Calculated properties

At the PBE level, InAlN2 (R3m) (+0.8% uniaxial strain along [0001]) shows a cell volume per atom of 13.3 Å3/atom.
According to WC, BiLiBr<sub>6</sub> (R-3) has a cell volume per atom of 28.8 Å3/atom.